alpha-Ga$_2$O$_3$, La replacing Ga, charge state 0, optimized geometry with off-center La | GGA-PBEsol | distance r(La–O) to the 3 nearest O atoms adjacent to La or to its site before relaxation: 2.19 Å | La–O bond-stretching force constant k (3 closest O among the neighbours of La and of its original site): 11.0 eV/Å² | d(La–O) for the 4th–6th nearest O atoms among those neighbouring La or its original site: 2.52 Å | longitudinal spring constant between lanthanum and its 4th through 6th nearest oxygen atoms among the neighbors of its relaxed and initial positions: 2.0 eV/Å²